Relaxed structures from a DFT study of these cases:
- H2 adsorbed on amorphous Si3N4 with 4.3 NH2 and 4.3 NH per nm², carrying the product of Ru(PhEt)(Et-chd) → Ru(PhEt)* + Et-chd
- the reaction Ru(PhEt)* + H2 → RuH(PhEt·H)* on amorphous Si3N4 with 4.3 NH2 and 4.3 NH per nm², carrying the product of Ru(PhEt)(Et-chd) → Ru(PhEt)* + Et-chd
- the reaction Ru(PhEt)* + H2 → Ru(PhEt)(H2) (which leaves the surface, with the co-reactant's H-H bond parted) on amorphous Si3N4 with 4.3 NH2 and 4.3 NH per nm², carrying the product of Ru(PhEt)(Et-chd) → Ru(PhEt)* + Et-chd
- the reaction Ru(PhEt)* + H2 → Ru(H2)* + PhEt (with the co-reactant's H-H bond parted) on amorphous Si3N4 with 4.3 NH2 and 4.3 NH per nm², carrying the product of Ru(PhEt)(Et-chd) → Ru(PhEt)* + Et-chd

They can include metastable forms and reference structures, such as a clean host or a free molecule. Learned potentials proposed many of the starting structures, and made any amorphous part.

A slab (C8H38N46RuSi31), relaxed in r2SCAN+rVV10 with the first 39 atoms held:
124
Lattice="10.7284 0 0 0.5929 10.8538 0 0 0 27.5" pbc="T T F"
H 2.188 4.547 6
H 5.754 2.33 6.18
H 10.494 4.26 6.169
H 3.997 7.335 6.398
H 6.981 8.052 6.418
H 3.483 2.948 6.589
H 6.258 10.457 6.727
H 5.228 4.858 6.786
Si 1.007 4.578 6.898
H 1.956 8.568 7.009
H 10.335 1.802 7.178
N 3.734 6.919 7.282
Si 5.192 1.868 7.478
N 3.711 2.662 7.536
N 8.811 6.255 7.483
H 2.967 10.382 7.474
N 5.474 0.144 7.553
H 8.732 0.884 7.606
H 11.187 8.916 7.608
N 0.959 6.191 7.706
Si 7.428 7.49 7.714
N 8.138 0.096 7.828
Si 4.791 5.75 7.882
Si 2.231 7.385 7.867
N 10.335 8.554 8.019
N 1.193 3.546 8.276
Si 10.277 6.88 8.401
N 3.258 10.443 8.433
Si 10.619 2.415 8.501
N 6.178 6.616 8.522
Si 6.696 0.455 8.708
N 6.376 2.136 8.84
Si 2.89 3.427 8.774
Si 9.291 9.658 8.783
Si 8.696 4.95 8.914
N 7.897 8.588 8.904
N 9.094 3.269 8.985
N 3.942 4.813 9.137
N 2.371 7.853 9.543
Si 2.254 0.797 9.613
N 0.533 1.138 9.565
Si 3.476 9.261 9.643
Si 7.491 3.033 9.842
N 9.789 5.975 9.78
N 7.278 4.75 9.9
N 3.062 2.269 10.008
N 4.982 8.645 9.992
Si 6.63 8.935 10.015
Si 6.415 6.207 10.221
N 7.112 10.536 10.345
N 9.659 10.505 10.31
Si 3.929 5.079 10.825
N 3.391 10.566 10.814
Si 10.532 0.256 10.905
Si 2.013 7.064 11.105
N 5.005 6.275 11.226
N 6.948 7.648 11.159
N 2.318 5.338 11.301
Si 10.042 5.748 11.43
N 7.769 2.453 11.461
Si 8.443 10.296 11.498
Si 3.634 2.449 11.636
N 4.648 3.774 11.606
Si 4.793 7.948 11.632
N 0.418 7.034 11.725
N 0.953 9.677 11.66
N 10.513 4.101 11.759
N 3.088 8.027 12.105
N 4.709 1.25 12.239
N 10.461 1.357 12.274
Si 9.418 2.783 12.257
N 8.984 8.825 12.344
Si 4.321 10.703 12.283
Si 1.419 4.277 12.386
Si 10.65 8.514 12.413
Si 6.423 1.745 12.531
H 5.053 4.043 12.496
N 8.753 6.036 12.51
N 2.214 2.726 12.619
Si 7.906 7.493 12.582
N 5.219 9.289 12.695
Si 2.164 9.326 12.849
N 7.278 0.29 12.863
H 6.18 9.575 12.852
H 8.526 5.279 13.149
Si 1.242 1.41 13.243
N 2.894 10.829 13.337
H 8.104 10.814 13.787
N 6.218 2.756 13.891
N 8.994 3.268 13.865
N 0.937 8.56 13.899
N 1.247 5.006 13.971
N 7.009 7.43 14.028
H 6.792 3.557 14.1
H 0.35 5.478 14.174
H 6.271 8.072 14.27
H 8.442 2.627 14.421
H 5.35 2.733 14.401
H 9.81 3.532 14.407
H 0.595 9.208 14.604
H 1.365 4.298 14.689
N 0.745 1.826 14.841
H 7.492 7.097 14.851
H 10.598 1.438 15.16
Ru 1.79 6.898 15.178
H 4.972 6.618 15.25
H 4.02 8.943 15.539
H 1.445 1.679 15.557
C 4.052 6.793 15.795
H 3.543 4.692 15.991
C 3.516 8.077 15.969
H 2.101 10.273 15.982
C 3.249 5.709 16.244
H 10.454 9.367 16.487
C 2.307 8.304 16.722
C 1.839 9.727 16.894
C 2.089 5.892 17.056
H 10.214 0.107 17.195
C 11.084 9.904 17.203
C 1.618 7.206 17.319
H 1.561 5.029 17.447
H 2.427 10.197 17.694
H 0.757 7.367 17.954
H 10.831 9.517 18.191

A slab (H30N46RuSi31), relaxed in r2SCAN+rVV10 with the first 39 atoms held:
108
Lattice="10.7284 0 0 0.5929 10.8538 0 0 0 27.5" pbc="T T F"
H 2.188 4.547 6
H 5.754 2.33 6.18
H 10.494 4.26 6.169
H 3.997 7.335 6.398
H 6.981 8.052 6.418
H 3.483 2.948 6.589
H 6.258 10.457 6.727
H 5.228 4.858 6.786
Si 1.007 4.578 6.898
H 1.956 8.568 7.009
H 10.335 1.802 7.178
N 3.734 6.919 7.282
Si 5.192 1.868 7.478
N 3.711 2.662 7.536
N 8.811 6.255 7.483
H 2.967 10.382 7.474
N 5.474 0.144 7.553
H 8.732 0.884 7.606
H 11.187 8.916 7.608
N 0.959 6.191 7.706
Si 7.428 7.49 7.714
N 8.138 0.096 7.828
Si 4.791 5.75 7.882
Si 2.231 7.385 7.867
N 10.335 8.554 8.019
N 1.193 3.546 8.276
Si 10.277 6.88 8.401
N 3.258 10.443 8.433
Si 10.619 2.415 8.501
N 6.178 6.616 8.522
Si 6.696 0.455 8.708
N 6.376 2.136 8.84
Si 2.89 3.427 8.774
Si 9.291 9.658 8.783
Si 8.696 4.95 8.914
N 7.897 8.588 8.904
N 9.094 3.269 8.985
N 3.942 4.813 9.137
N 2.371 7.853 9.543
Si 2.251 0.788 9.617
N 0.533 1.137 9.557
Si 3.496 9.261 9.637
N 9.809 5.955 9.793
Si 7.491 3.032 9.85
N 7.28 4.749 9.896
N 3.059 2.255 9.994
N 4.98 8.617 10.026
Si 6.635 8.923 10.044
Si 6.437 6.207 10.23
N 7.1 10.534 10.34
N 9.641 10.532 10.314
Si 3.961 5.05 10.812
N 3.421 10.556 10.812
Si 10.517 0.286 10.903
Si 1.959 7.102 11.08
N 7.002 7.607 11.135
N 2.336 5.367 11.285
N 5.007 6.27 11.264
N 7.803 2.474 11.468
N 4.769 3.714 11.455
Si 10.039 5.765 11.464
Si 8.421 10.342 11.51
Si 3.684 2.45 11.596
N 0.956 9.702 11.617
Si 4.739 7.953 11.678
N 0.391 7.067 11.757
N 10.562 4.154 11.904
N 3.015 8.025 12.127
N 4.737 1.269 12.245
N 10.502 1.391 12.267
Si 9.434 2.79 12.304
Si 4.368 10.722 12.275
H 5.053 4.026 12.387
Si 1.499 4.294 12.414
Si 10.635 8.589 12.425
N 8.962 8.863 12.356
N 8.739 6.052 12.533
Si 6.448 1.783 12.556
N 2.269 2.751 12.596
Si 7.904 7.527 12.582
N 5.254 9.315 12.619
N 7.383 0.392 12.892
Si 2.128 9.405 12.854
Si 1.287 1.449 13.226
H 8.562 5.325 13.22
Ru 3.61 6.026 13.184
N 2.336 0.017 13.316
H 5.755 9.174 13.491
H 7.862 10.685 13.724
H 4.128 4.672 13.832
N 6.213 2.795 13.911
N 8.99 3.242 13.913
N 1.713 5.259 13.932
N 0.854 8.825 13.879
N 7.017 7.668 14.049
H 6.778 3.618 14.058
H 0.979 5.945 14.089
H 5.267 2.956 14.225
H 6.174 7.102 14.177
H 8.401 2.594 14.422
H 9.825 3.399 14.469
H 4.385 6.512 14.496
H 0.985 8.172 14.637
N 0.805 1.935 14.814
H 1.804 4.688 14.765
H 7.569 7.651 14.897
H 10.769 1.39 15.195
H 1.57 1.9 15.478

A slab (C8H40N46RuSi31, net moment 2 μB), relaxed in r2SCAN+rVV10 with the first 39 atoms held:
126
Lattice="10.7284 0 0 0.5929 10.8538 0 0 0 27.5" pbc="T T F"
H 2.188 4.547 6
H 5.754 2.33 6.18
H 10.494 4.26 6.169
H 3.997 7.335 6.398
H 6.981 8.052 6.418
H 3.483 2.948 6.589
H 6.258 10.457 6.727
H 5.228 4.858 6.786
Si 1.007 4.578 6.898
H 1.956 8.568 7.009
H 10.335 1.802 7.178
N 3.734 6.919 7.282
Si 5.192 1.868 7.478
N 3.711 2.662 7.536
N 8.811 6.255 7.483
H 2.967 10.382 7.474
N 5.474 0.144 7.553
H 8.732 0.884 7.606
H 11.187 8.916 7.608
N 0.959 6.191 7.706
Si 7.428 7.49 7.714
N 8.138 0.096 7.828
Si 4.791 5.75 7.882
Si 2.231 7.385 7.867
N 10.335 8.554 8.019
N 1.193 3.546 8.276
Si 10.277 6.88 8.401
N 3.258 10.443 8.433
Si 10.619 2.415 8.501
N 6.178 6.616 8.522
Si 6.696 0.455 8.708
N 6.376 2.136 8.84
Si 2.89 3.427 8.774
Si 9.291 9.658 8.783
Si 8.696 4.95 8.914
N 7.897 8.588 8.904
N 9.094 3.269 8.985
N 3.942 4.813 9.137
N 2.371 7.853 9.543
Si 2.256 0.798 9.61
N 0.536 1.137 9.562
Si 3.474 9.264 9.642
Si 7.492 3.032 9.844
N 9.786 5.985 9.787
N 7.281 4.751 9.907
N 3.077 2.262 9.994
N 4.977 8.642 9.992
Si 6.626 8.932 10.013
Si 6.407 6.205 10.219
N 7.112 10.534 10.343
N 9.667 10.495 10.311
Si 3.921 5.075 10.829
N 3.396 10.568 10.81
Si 10.543 0.249 10.907
Si 2.004 7.062 11.106
N 4.997 6.275 11.226
N 6.946 7.642 11.153
N 2.304 5.33 11.3
Si 10.041 5.757 11.439
N 7.773 2.452 11.462
Si 8.441 10.297 11.492
Si 3.64 2.441 11.623
N 4.642 3.773 11.606
Si 4.779 7.946 11.632
N 10.495 4.108 11.75
N 0.976 9.677 11.669
N 0.417 7.043 11.757
N 3.073 8.011 12.121
N 4.715 1.248 12.238
N 10.46 1.356 12.263
Si 9.426 2.773 12.253
N 8.976 8.825 12.338
Si 4.319 10.704 12.28
Si 1.404 4.232 12.37
Si 10.645 8.54 12.406
Si 6.427 1.739 12.533
H 5.083 4.009 12.49
N 8.768 6.054 12.543
N 2.2 2.695 12.57
Si 7.896 7.499 12.576
N 5.214 9.288 12.689
H 6.176 9.576 12.847
N 7.268 0.276 12.861
Si 2.168 9.318 12.918
H 8.429 5.268 13.086
Si 1.244 1.393 13.249
N 2.899 10.836 13.329
H 7.589 0.003 13.777
N 6.231 2.801 13.85
N 9.064 3.242 13.888
N 1.183 4.783 13.995
N 6.971 7.431 14.007
N 0.831 8.672 13.953
H 0.734 5.691 14.097
H 6.998 3.364 14.189
H 6.17 8.012 14.197
H 9.833 3.787 14.272
H 8.837 2.495 14.533
H 5.488 2.65 14.513
H 11.191 9.429 14.529
H 2.027 4.835 14.555
H 7.412 7.096 14.849
N 0.786 1.583 14.896
H 0.462 2.497 15.18
Ru 2.349 7.666 15.198
H 3.59 0.229 15.498
H 1.528 1.292 15.519
H 4.989 6.353 15.528
H 9.344 0.167 15.59
H 9.382 10.576 15.82
H 5.017 8.834 15.854
C 4.186 6.841 16.066
C 4.198 8.249 16.255
H 3.073 5.008 16.427
C 3.687 0.332 16.582
C 3.093 6.085 16.558
H 3.604 1.391 16.841
H 4.69 0.009 16.868
C 3.162 8.907 16.974
H 2.219 10.802 17.118
C 2.028 6.737 17.233
C 3.211 10.377 17.307
C 2.075 8.132 17.447
H 1.18 6.163 17.587
H 1.261 8.624 17.968
H 3.366 10.474 18.389

A slab (C8H40N46RuSi31, net moment 2 μB), relaxed in r2SCAN+rVV10 with the first 39 atoms held:
126
Lattice="10.7284 0 0 0.5929 10.8538 0 0 0 27.5" pbc="T T F"
H 2.188 4.547 6
H 5.754 2.33 6.18
H 10.494 4.26 6.169
H 3.997 7.335 6.398
H 6.981 8.052 6.418
H 3.483 2.948 6.589
H 6.258 10.457 6.727
H 5.228 4.858 6.786
Si 1.007 4.578 6.898
H 1.956 8.568 7.009
H 10.335 1.802 7.178
N 3.734 6.919 7.282
Si 5.192 1.868 7.478
N 3.711 2.662 7.536
N 8.811 6.255 7.483
H 2.967 10.382 7.474
N 5.474 0.144 7.553
H 8.732 0.884 7.606
H 11.187 8.916 7.608
N 0.959 6.191 7.706
Si 7.428 7.49 7.714
N 8.138 0.096 7.828
Si 4.791 5.75 7.882
Si 2.231 7.385 7.867
N 10.335 8.554 8.019
N 1.193 3.546 8.276
Si 10.277 6.88 8.401
N 3.258 10.443 8.433
Si 10.619 2.415 8.501
N 6.178 6.616 8.522
Si 6.696 0.455 8.708
N 6.376 2.136 8.84
Si 2.89 3.427 8.774
Si 9.291 9.658 8.783
Si 8.696 4.95 8.914
N 7.897 8.588 8.904
N 9.094 3.269 8.985
N 3.942 4.813 9.137
N 2.371 7.853 9.543
Si 2.258 0.796 9.616
N 0.536 1.133 9.566
Si 3.484 9.263 9.633
Si 7.495 3.029 9.839
N 9.797 5.963 9.781
N 7.277 4.742 9.897
N 3.065 2.267 10.008
N 4.979 8.631 10.007
Si 6.64 8.919 10.043
Si 6.425 6.203 10.216
N 7.111 10.532 10.345
N 9.661 10.496 10.327
Si 3.921 5.096 10.822
N 3.416 10.562 10.808
Si 10.541 0.249 10.914
Si 1.964 7.059 11.086
N 7.04 7.592 11.101
N 5.014 6.285 11.243
N 2.291 5.337 11.253
Si 10.031 5.747 11.438
N 7.782 2.453 11.457
Si 8.43 10.334 11.516
Si 3.645 2.459 11.633
N 4.639 3.794 11.598
Si 4.699 7.942 11.621
N 11.11 7.056 11.724
N 0.978 9.684 11.68
N 10.516 4.113 11.799
N 3.027 7.977 12.132
N 4.723 1.269 12.249
N 10.481 1.364 12.27
Si 9.427 2.777 12.265
Si 4.355 10.708 12.266
Si 1.439 4.281 12.384
Si 10.637 8.551 12.42
N 8.964 8.862 12.396
Si 6.438 1.769 12.545
H 5.079 4.034 12.48
N 8.752 6.04 12.531
N 2.228 2.735 12.617
Si 7.913 7.51 12.554
N 5.251 9.284 12.587
N 7.377 0.385 12.903
Si 2.167 9.32 12.927
Si 1.26 1.419 13.233
H 8.551 5.306 13.202
N 2.917 10.844 13.325
H 5.711 9.135 13.478
H 7.81 10.655 13.712
N 6.186 2.849 13.845
N 9.002 3.229 13.891
N 1.428 5.088 13.927
N 0.883 8.579 13.919
N 6.997 7.618 14.015
H 0.652 5.716 14.099
H 6.172 7.034 14.103
H 6.885 3.49 14.184
H 8.547 2.495 14.422
H 5.358 2.778 14.414
H 9.841 3.49 14.401
H 1.54 4.481 14.728
H 0.568 9.143 14.7
N 0.765 1.844 14.835
Ru 2.706 7.288 14.907
H 7.541 7.535 14.864
H 10.656 1.395 15.178
H 4.825 10.717 15.232
H 1.493 1.743 15.531
H 5.329 5.989 15.718
H 5.314 8.506 15.7
H 10.204 6.884 15.753
H 9.561 6.525 15.876
C 4.451 6.539 16.043
C 4.443 7.967 16.049
H 2.493 10.587 16.141
C 4.017 0.049 16.285
H 3.914 1.13 16.411
H 3.33 4.748 16.538
C 3.337 5.833 16.555
C 3.337 8.688 16.585
C 3.336 10.193 16.718
H 5.468 10.583 16.88
C 2.215 6.543 17.039
C 2.23 7.957 17.084
H 1.353 6.004 17.414
H 1.377 8.492 17.491
H 3.131 10.439 17.767

A slab (C8H38N46RuSi31, net moment 2 μB), relaxed in r2SCAN+rVV10 with the first 39 atoms held:
124
Lattice="10.7284 0 0 0.5929 10.8538 0 0 0 27.5" pbc="T T F"
H 2.188 4.547 6
H 5.754 2.33 6.18
H 10.494 4.26 6.169
H 3.997 7.335 6.398
H 6.981 8.052 6.418
H 3.483 2.948 6.589
H 6.258 10.457 6.727
H 5.228 4.858 6.786
Si 1.007 4.578 6.898
H 1.956 8.568 7.009
H 10.335 1.802 7.178
N 3.734 6.919 7.282
Si 5.192 1.868 7.478
N 3.711 2.662 7.536
N 8.811 6.255 7.483
H 2.967 10.382 7.474
N 5.474 0.144 7.553
H 8.732 0.884 7.606
H 11.187 8.916 7.608
N 0.959 6.191 7.706
Si 7.428 7.49 7.714
N 8.138 0.096 7.828
Si 4.791 5.75 7.882
Si 2.231 7.385 7.867
N 10.335 8.554 8.019
N 1.193 3.546 8.276
Si 10.277 6.88 8.401
N 3.258 10.443 8.433
Si 10.619 2.415 8.501
N 6.178 6.616 8.522
Si 6.696 0.455 8.708
N 6.376 2.136 8.84
Si 2.89 3.427 8.774
Si 9.291 9.658 8.783
Si 8.696 4.95 8.914
N 7.897 8.588 8.904
N 9.094 3.269 8.985
N 3.942 4.813 9.137
N 2.371 7.853 9.543
Si 2.26 0.794 9.616
N 0.541 1.138 9.561
Si 3.493 9.26 9.63
Si 7.494 3.03 9.84
N 9.799 5.963 9.787
N 7.277 4.744 9.898
N 3.07 2.265 10.005
N 4.972 8.62 10.034
Si 6.631 8.916 10.045
Si 6.415 6.2 10.216
N 7.102 10.532 10.337
N 9.651 10.529 10.312
Si 3.911 5.098 10.811
N 3.42 10.556 10.806
Si 10.535 0.262 10.901
Si 1.951 7.066 11.083
N 7.012 7.59 11.113
N 2.272 5.339 11.206
N 5 6.277 11.234
N 7.781 2.46 11.461
Si 10.025 5.759 11.45
Si 8.424 10.345 11.502
Si 3.65 2.461 11.627
N 4.626 3.804 11.601
N 0.982 9.678 11.617
Si 4.721 7.926 11.676
N 10.51 4.121 11.828
N 11.108 7.06 11.754
N 4.728 1.278 12.243
N 3.017 7.947 12.195
N 10.486 1.365 12.266
Si 9.421 2.771 12.277
Si 1.447 4.277 12.339
N 8.958 8.865 12.331
Si 4.363 10.716 12.255
Si 10.629 8.586 12.413
Si 6.44 1.772 12.55
H 5.07 4.052 12.479
N 8.756 6.058 12.55
N 2.226 2.737 12.602
Si 7.909 7.526 12.552
N 5.267 9.31 12.588
N 7.379 0.387 12.896
Si 2.131 9.363 12.895
Si 1.263 1.422 13.23
H 8.513 5.309 13.189
N 2.929 10.852 13.311
H 5.714 9.189 13.488
H 7.833 10.654 13.708
N 6.181 2.845 13.854
N 8.989 3.206 13.903
N 1.565 5.162 13.856
N 0.806 8.841 13.889
H 0.8 5.814 13.997
N 7.023 7.659 14.018
H 6.108 7.207 14.07
H 6.866 3.5 14.192
Ru 3.352 6.789 14.223
H 8.516 2.465 14.41
H 5.331 2.801 14.391
H 9.834 3.415 14.427
H 1.607 4.559 14.67
H 0.896 8.218 14.681
N 0.781 1.88 14.828
H 7.547 7.446 14.857
H 10.748 1.327 15.202
H 4.856 10.819 15.37
H 1.545 1.837 15.494
H 5.367 8.623 15.696
H 5.606 6.115 15.752
C 4.632 6.588 15.849
C 4.506 8.012 15.933
H 2.47 10.458 15.942
H 3.568 4.721 16.218
C 3.48 5.803 16.181
C 3.918 0.068 16.401
C 3.372 8.622 16.499
H 3.735 1.131 16.578
C 3.243 10.115 16.64
C 2.359 6.429 16.8
C 2.307 7.806 16.942
H 1.528 5.82 17.141
H 5.318 10.611 17.068
H 1.444 8.27 17.408
H 2.858 10.328 17.644

A slab (C8H38N46RuSi31), relaxed in r2SCAN+rVV10 with the first 39 atoms held:
124
Lattice="10.7284 0 0 0.5929 10.8538 0 0 0 27.5" pbc="T T F"
H 2.188 4.547 6
H 5.754 2.33 6.18
H 10.494 4.26 6.169
H 3.997 7.335 6.398
H 6.981 8.052 6.418
H 3.483 2.948 6.589
H 6.258 10.457 6.727
H 5.228 4.858 6.786
Si 1.007 4.578 6.898
H 1.956 8.568 7.009
H 10.335 1.802 7.178
N 3.734 6.919 7.282
Si 5.192 1.868 7.478
N 3.711 2.662 7.536
N 8.811 6.255 7.483
H 2.967 10.382 7.474
N 5.474 0.144 7.553
H 8.732 0.884 7.606
H 11.187 8.916 7.608
N 0.959 6.191 7.706
Si 7.428 7.49 7.714
N 8.138 0.096 7.828
Si 4.791 5.75 7.882
Si 2.231 7.385 7.867
N 10.335 8.554 8.019
N 1.193 3.546 8.276
Si 10.277 6.88 8.401
N 3.258 10.443 8.433
Si 10.619 2.415 8.501
N 6.178 6.616 8.522
Si 6.696 0.455 8.708
N 6.376 2.136 8.84
Si 2.89 3.427 8.774
Si 9.291 9.658 8.783
Si 8.696 4.95 8.914
N 7.897 8.588 8.904
N 9.094 3.269 8.985
N 3.942 4.813 9.137
N 2.371 7.853 9.543
Si 2.253 0.797 9.613
N 0.533 1.137 9.566
Si 3.476 9.261 9.643
Si 7.491 3.032 9.842
N 9.788 5.975 9.78
N 7.278 4.75 9.901
N 3.062 2.269 10.008
N 4.982 8.646 9.991
Si 6.63 8.935 10.015
Si 6.415 6.207 10.221
N 7.113 10.536 10.345
N 9.661 10.503 10.311
Si 3.929 5.079 10.825
N 3.39 10.566 10.814
Si 10.533 0.254 10.907
Si 2.012 7.065 11.105
N 5.005 6.275 11.226
N 6.949 7.647 11.159
N 2.318 5.339 11.301
Si 10.042 5.747 11.43
N 7.77 2.452 11.46
Si 8.444 10.297 11.499
Si 3.635 2.45 11.635
N 4.649 3.774 11.605
Si 4.791 7.948 11.631
N 0.417 7.034 11.723
N 0.952 9.677 11.666
N 10.513 4.1 11.759
N 3.087 8.029 12.105
N 4.709 1.249 12.239
N 10.463 1.357 12.275
Si 9.419 2.782 12.256
N 8.983 8.825 12.347
Si 4.321 10.703 12.282
Si 1.42 4.277 12.384
Si 10.649 8.512 12.417
Si 6.424 1.745 12.531
H 5.058 4.041 12.493
N 8.756 6.037 12.514
N 2.216 2.727 12.619
Si 7.905 7.493 12.583
N 5.219 9.29 12.693
N 7.282 0.293 12.864
Si 2.163 9.324 12.855
H 6.18 9.574 12.853
H 8.521 5.277 13.146
Si 1.244 1.413 13.243
N 2.894 10.829 13.337
H 8.092 10.806 13.788
N 6.215 2.758 13.889
N 8.993 3.265 13.865
N 0.938 8.55 13.902
N 1.242 5.01 13.969
N 7.008 7.43 14.028
H 6.798 3.548 14.112
H 0.343 5.478 14.163
H 6.253 8.054 14.265
H 8.447 2.616 14.418
H 5.347 2.734 14.4
H 9.811 3.524 14.407
H 0.594 9.171 14.63
H 1.35 4.3 14.686
N 0.753 1.841 14.841
H 7.494 7.111 14.856
H 10.62 1.433 15.177
H 4.984 6.438 15.158
Ru 1.833 6.885 15.164
H 4.193 8.828 15.407
H 1.464 1.715 15.55
C 4.094 6.685 15.725
C 3.651 8.007 15.875
H 2.286 10.29 15.87
H 3.483 4.624 16.024
C 3.248 5.664 16.244
C 2.469 8.317 16.637
C 2.061 9.754 16.797
H 0.976 9.808 16.954
C 2.119 5.937 17.075
C 1.731 7.285 17.29
H 1.559 5.119 17.515
H 3.863 10.414 17.806
H 0.894 7.536 17.932
C 2.782 10.437 17.959
H 1.883 0.628 18.066
H 2.57 9.928 18.901

A slab (C8H38N46RuSi31), relaxed in r2SCAN+rVV10 with the first 39 atoms held:
124
Lattice="10.7284 0 0 0.5929 10.8538 0 0 0 27.5" pbc="T T F"
H 2.188 4.547 6
H 5.754 2.33 6.18
H 10.494 4.26 6.169
H 3.997 7.335 6.398
H 6.981 8.052 6.418
H 3.483 2.948 6.589
H 6.258 10.457 6.727
H 5.228 4.858 6.786
Si 1.007 4.578 6.898
H 1.956 8.568 7.009
H 10.335 1.802 7.178
N 3.734 6.919 7.282
Si 5.192 1.868 7.478
N 3.711 2.662 7.536
N 8.811 6.255 7.483
H 2.967 10.382 7.474
N 5.474 0.144 7.553
H 8.732 0.884 7.606
H 11.187 8.916 7.608
N 0.959 6.191 7.706
Si 7.428 7.49 7.714
N 8.138 0.096 7.828
Si 4.791 5.75 7.882
Si 2.231 7.385 7.867
N 10.335 8.554 8.019
N 1.193 3.546 8.276
Si 10.277 6.88 8.401
N 3.258 10.443 8.433
Si 10.619 2.415 8.501
N 6.178 6.616 8.522
Si 6.696 0.455 8.708
N 6.376 2.136 8.84
Si 2.89 3.427 8.774
Si 9.291 9.658 8.783
Si 8.696 4.95 8.914
N 7.897 8.588 8.904
N 9.094 3.269 8.985
N 3.942 4.813 9.137
N 2.371 7.853 9.543
Si 2.26 0.794 9.618
N 0.541 1.136 9.561
Si 3.486 9.263 9.624
Si 7.494 3.029 9.84
N 9.8 5.961 9.785
N 7.276 4.742 9.896
N 3.07 2.265 10.007
N 4.967 8.617 10.006
Si 6.63 8.916 10.039
Si 6.416 6.198 10.214
N 7.1 10.531 10.335
N 9.655 10.522 10.315
Si 3.912 5.097 10.814
N 3.422 10.552 10.805
Si 10.542 0.254 10.905
Si 1.947 7.066 11.09
N 7.013 7.589 11.102
N 2.272 5.338 11.204
N 5.002 6.28 11.238
Si 10.022 5.756 11.448
N 7.781 2.459 11.46
Si 8.421 10.345 11.501
Si 3.649 2.46 11.632
N 4.63 3.802 11.604
Si 4.706 7.932 11.635
N 0.997 9.669 11.619
N 10.511 4.121 11.833
N 11.1 7.06 11.752
N 4.725 1.272 12.245
N 3.016 7.917 12.226
N 10.488 1.362 12.265
Si 9.42 2.766 12.278
Si 1.448 4.281 12.334
N 8.95 8.864 12.332
Si 4.359 10.709 12.261
Si 10.624 8.59 12.41
H 5.033 4.07 12.496
N 8.741 6.048 12.537
Si 7.908 7.523 12.542
Si 6.436 1.774 12.551
N 2.225 2.743 12.609
N 5.253 9.291 12.567
N 7.374 0.387 12.891
Si 2.126 9.356 12.933
Si 1.263 1.421 13.236
H 8.524 5.31 13.199
N 2.931 10.852 13.318
H 5.785 9.158 13.421
H 7.856 10.672 13.718
N 6.188 2.832 13.866
N 8.991 3.207 13.902
N 1.518 5.189 13.863
N 0.768 8.861 13.888
H 0.648 5.692 14.032
N 7.002 7.67 13.998
H 6.173 7.093 14.104
H 6.847 3.532 14.164
H 8.479 2.49 14.406
H 5.311 2.841 14.358
H 9.838 3.38 14.436
Ru 2.993 6.828 14.371
H 1.631 4.551 14.647
H 0.855 8.287 14.718
N 0.77 1.872 14.832
H 7.529 7.653 14.861
H 10.734 1.309 15.188
H 4.929 8.888 15.241
H 1.526 1.806 15.505
C 4.141 8.239 15.609
H 5.482 6.448 15.732
C 4.477 6.848 15.814
H 2.895 0.036 15.99
C 3.4 6.013 16.224
C 2.142 6.707 16.326
H 3.52 4.946 16.391
H 1.253 6.094 16.48
C 3.139 8.87 16.479
C 2.111 8.077 16.849
C 3.325 10.292 16.897
H 5.44 10.133 17.374
H 2.41 10.658 17.374
H 1.309 8.416 17.498
C 4.517 10.482 17.84
H 4.057 0.681 18.102
H 4.375 9.915 18.762
